Within HSE06, oxygen vacancy (V_O) in amorphous indium gallium oxide with In:Ga = 1:5 (electron chemical potential at the CBM, 32 sampled sites that can bind excess electrons) (remark: a learned potential made the glass; not checked against measurements) is found to have a site fraction with stable q = 0 of 59 % and a site fraction with stable q = +2 of 41 %. a free-standing α-Al₂O₃(101̄0) slab (corundum, R3̄c) with 12 cation layers (planes indexed using lattice constants 4.8, 4.8, 13.0 Å, after adsorption of 6 HF on each face of the 62 Å² cell) was studied in r2SCAN+rVV10 (remark: not checked against measurements), where its cation interlayer distance d_1,2, counted from the surface and averaged over the two sides of the slab equals 1.432 Å, its cation interlayer distance d_2,3, counted from the surface and averaged over the two sides of the slab equals 1.349 Å, its cation interlayer distance d_3,4, counted from the surface and averaged over the two sides of the slab equals 1.386 Å, its cation interlayer distance d_4,5, counted from the surface and averaged over the two sides of the slab equals 1.365 Å, its cation interlayer distance d_5,6, counted from the surface and averaged over the two sides of the slab equals 1.375 Å and its cation interlayer distance d_6,7, counted from the surface and averaged over the two sides of the slab equals 1.369 Å. Randomly located oxygen interstitial defects (O_i) in Al₃Nb (space group I4/mmm) (D0₂₂-type, defect-to-lattice-site ratio 3.1:100) was studied in PBEsol, where its minimum O–O nearest-neighbor distance equals 2.51 Å, its minimum interatomic distance r_min for O-Nb pairs equals 2.11 Å, its minimum interatomic distance r_min for O-Al pairs equals 1.82 Å, its minimum Nb–Nb nearest-neighbor distance equals 3.77 Å, its minimum interatomic distance r_min for Nb-Al pairs equals 2.64 Å and its minimum Al–Al nearest-neighbor distance equals 2.60 Å. The mean line of the regular W atoms inside the electrode in a stack of amorphous HfO₂ sandwiched between W(110) electrodes with 6.2 additional O atoms/nm² was studied in PBEsol on r2SCAN geometries (remark: one small model of the interface; the stack has a lower, rebuilt form), where its SD of the initial-state W 4f CLS over atomic sites equals 0.02 eV. Within PBEsol, the ledge along [11̄1] on the (110)-oriented surface of WSi₂ (C11b structure, unreconstructed, one layer high, from the vicinal (3 2 -1) surface with terraces 9.8 Å wide, third lowest-energy edge termination in PBEsol at midway chemical potentials, whose least coordinated atom is W with 5 neighbours, with 1 fewer Si atom per period than the crystal and its terraces would have) (remark: the same calculation in r2SCAN+rVV10 missed its lab check) is found to have a step formation energy per period at chemical potentials midway between the elemental limits of 1942 meV, a formation energy per unit length of step edge (chemical potentials centered between the pure-element bounds) of 429.7 meV/Å, a step energy per repeat unit under W-rich conditions (Δμ_W = 0 relative to elemental W) of 1607 meV and a step energy per repeat unit under Si-rich conditions (Δμ_Si = 0 relative to elemental Si) of 2277 meV. one additional N atom incorporated in an amorphous Ti₄₂Si₈N₅₀ matrix (in one cell, at the most stable site, with nearby atoms Si 1.72, Ti 2.09, Ti 2.12, Ti 2.27, Ti 2.60 Å away) was studied in r²SCAN (remark: a learned potential made the glass), where its N vibrational frequency (frozen host, lowest of three modes) equals 363 cm-1, its middle of the three N normal-mode frequencies in a rigid host equals 497 cm-1 and its vibrational frequency ν_max of N (highest of 3 modes, fixed host) equals 748 cm-1. Within transition-state theory on r2SCAN+rVV10, the reaction O-H* + Hf(MeCp)2Me(OMe) → O-Hf(MeCp)2Me* + MeOH (Hf(MeCp)2Me(OMe) = methoxo(methyl)bis(methylcyclopentadienyl)hafnium) on methylated amorphous SiO2 (a model of SiOCH), with 2.8 Si-CH3 and 1.4 OH per nm² (1.45 nm² cell, gas at 10 Pa) (remark: this method missed its lab check on sticking probabilities; one patch of a glass that a learned potential made; the slab may have a lower form) is found to have a lg(r_net / s⁻¹) per site, competing pathways excluded, T = 150 °C of 1.6, a lg(r_net / s⁻¹) per site, competing pathways excluded, T = 250 °C of 0.4, a lg(r_net / s⁻¹) per site, competing pathways excluded, T = 350 °C of -0.4 and a lg(r_net / s⁻¹) per site, competing pathways excluded, T = 450 °C of -0.9. Within CCSD(T)//ωB97X-D3(BJ), the gas-phase reaction e + MoH₄ → MoH₃⁺ + H + 2e with rearrangement of the fragment ion (remark: not checked against measurements) is found to have a reaction threshold energy from thermochemistry at 0 K of 9.93 eV. the surface reaction CH₃CO_ads → CH₃_ads + CO_ads on Ru(0001) with an O precoverage of 13.8 × 10¹⁴ atoms/cm² (in-plane cell area 1.02 nm²) was studied in r2SCAN+rVV10//rev-vdW-DF2 (remark: the same calculation in rev-vdW-DF2 missed its lab check on clean surfaces' barriers; the layer rearranges into a higher form than its reference, and a lower one may exist), where its forward barrier E_a,fwd, referenced to the adsorbed reactant equals 1.18 eV, its reverse barrier height, E_b,rev, from products at infinite separation on the surface equals 0.80 eV and its coverage-induced shift of the transition-state energy from its clean-surface value, both relative to the gas phase equals 1.80 eV. Within ωB97M(2)//PBE0-D3(BJ), the gas-phase reaction [Zn(OiPr)2]2 → 2 Zn(OiPr)2 (remark: not checked against measurements) is found to have a reaction enthalpy for dissociation at 298 K of 178.6 kJ/mol. Y-substituted Ga₀.₇₅Sc₀.₂₅N in the layered hexagonal phase, kept flat, with Y at 12.5% cation-site occupancy (fully relaxed Ga₃₀Sc₁₂Y₆N₄₈ supercell, one special quasi-random structure) was studied in PBEsol (remark: not checked against measurements), where its lattice constant a equals 3.501 Å and its c lattice parameter equals 4.616 Å. a single Cr adatom on free-standing monolayer h-BN with one B monovacancy under 2% biaxial tensile strain (adsorbed state, relaxed) was studied in r2SCAN+rVV10 (remark: this method missed its lab check), where its magnitude of z relative to the sheet midplane equals 0.92 Å. An O atom (bonded to 3 In and 1 Zn at 2.11 to 2.21 Å) in amorphous InGaZnO_x (In/Ga/Zn molar ratio 4/2/3) (defect-free, melt-quenched sample 2) was studied in r²SCAN (remark: such values missed their lab check; a learned potential made the glass), where its ¹⁷O NMR quadrupolar coupling parameter C_Q equals -3.31 MHz and its asymmetry parameter of the nuclear quadrupole interaction equals 0.50. Within DD-RSH-CAM, W on Ga's site in wurtzite GaN (space group P63mc) is found to have a closest tungsten–nitrogen distance, charge state +3 of 1.86 Å, a distance of the W atom from the lattice site, charge +3 of 0.03 Å, a closest tungsten–nitrogen distance, charge state +2 of 1.91 Å, a distance of the W atom from the lattice site, charge +2 of 0.06 Å, a closest tungsten–nitrogen distance, charge state +1 of 1.97 Å and a distance of the W atom from the lattice site, charge +1 of 0.09 Å. An O atom (neighbours In at 2.06 Å (which has 5 O), In at 2.12 Å (5 O), In at 2.14 Å (5 O); 2.24 Å from the defect) at an O vacancy (charge +2; the missing O was bonded to 4 In; nearest metals In at 2.3 Å, In at 2.3 Å, In at 2.5 Å, In at 2.6 Å and Ga at 3.7 Å) in amorphous In-Ga-Zn oxide (In:Ga:Zn = 4:1:1) was studied in r2SCAN with half a core hole (remark: such values missed their lab check; a learned potential made the glass), where its shift in the O K-edge absorption threshold with respect to the same atom without the defect equals -0.09 eV and its O K-edge XAS spectral centroid relative to that of the same atom in the absence of the defect equals -0.22 eV. Within ωB97M-V//r2SCAN+rVV10, the reaction O-H* + HfCp(NMe2)3 → O-Hf(C5H5)(NMe2)2* + HNMe2 (first ligand exchange) on hydroxylated monoclinic HfO₂(1̄11) with 2.3×10¹⁴ cm⁻² terminal and 2.3×10¹⁴ cm⁻² bridging OH groups (A = 1.31 nm² per surface cell) (remark: r2SCAN+rVV10 missed its lab check on barriers; a barrierless path may exist; a higher saddle may lie on the way; a lower path may exist; other bonds change too) is found to have a reverse activation barrier measured from the adsorbed final state of 1.17 eV. V_N near the Si₃N₄/Si(001) interface (a-Si₃N₄ side, 2.4 Å from interface 1, site with 3 Si nearest neighbors) was studied in r²SCAN (remark: one site in one model; includes a wider rearrangement of the stack; not converged with the cell's size; the same calculation in HSE06 missed its lab check), where its ε(+1/-1) − E_VBM, Si equals 0.53 eV. Within r²SCAN, magnesium-doped tetragonal Hf₀.₅Zr₀.₅O₂ (space group P42/nmc) with Mg on 3.12% of its cation sites and compensating vacancies on 1.56% of its O sites (+3% biaxial strain relative to the polar phase's (111) plane, lowest-energy orientation for this phase, one Zr₁₆Hf₁₅MgO₆₃ SQS cell) (remark: the same calculation in r2SCAN+rVV10 missed its lab check; the tetragonal cell is distorted, and is tetragonal only on average) is found to have an energy relative to the polar orthorhombic Pca2_1 film of -4.0 meV per formula unit. Within ωB97M(2) with measured sublimation enthalpies, the reaction Ir(EtCp)(cod)(g) + 9/2 CH3CH(CH3)OH(g) → Ir(s) + 9/2 CH3C(CH3)O(g) + 15/2 C2H4(g) (cod: 1,5-cyclooctadiene) (remark: the same calculation in ωB97M-V missed its lab check) is found to have a reaction enthalpy ΔH at T = 298 K of 6.18 eV. Within binary-encounter-Bethe (BEB) theory on Hartree-Fock orbitals with an ωB97M-V threshold, gaseous Ga(OAc)2 (name: bis(acetato)gallium) (remark: not checked against measurements) is found to have a total electron-impact ionization cross section Q_ion(70 eV) of 15.5 Å², a total electron-impact ionization cross section Q_ion(100 eV) of 15.8 Å², a total electron-impact ionization cross section Q_ion(200 eV) of 13.6 Å², a total electron-impact ionization cross section Q_ion(500 eV) of 8.55 Å² and a total electron-impact ionization cross section Q_ion(1000 eV) of 5.38 Å². Within one-shot HSE06 on r2SCAN+rVV10 orbitals and geometries, a free-standing TiO₂(101) thin film (rutile, P42/mnm, 6 cation layers) (biaxial strain ε = -2%, bare surfaces) (remark: this method missed its lab check; the k-mesh can miss a band edge) is found to have an IP (bulk VBM, average of both sides) of 7.66 eV. *SiCl₃OCH₃ → *CH₃O + *SiCl₃ on the Si-terminated (101̄2) facet of TaSi₂ was studied in rev-vdW-DF2 (remark: not checked against measurements), where its reaction energy at infinite separation of the adsorbed species equals -0.78 eV. Within ωB97M-V/SMD//B3LYP-D4, the aqueous cleavage of the Si-O bond of Si(OH)3-OSiH3 (a cluster model of SiO2) by HF with HCl (3 further explicit waters, etchant at 1 mol/L, its parts already together, an alternative to the lowest path found, associative path) (remark: this method missed its lab check) is found to have a Gibbs free energy barrier at 25 °C (largest rise from the reactants or any preceding minimum) of 59.6 kJ/mol. Within B2GP-PLYP-D3(BJ)//ωB97X-D3(BJ), the gas-phase dissociative ionization e⁻ + c-C4H3F5 → C4H2F5 (SMILES FC1[CH]C(F)(F)C1(F)F) + H⁺ + 2 e⁻ (parent molecule: 1,1,2,2,3-pentafluorocyclobutane) (remark: this method's mean absolute error is over its lab check's limit) is found to have a reaction threshold energy from thermochemistry at 0 K of 17.90 eV.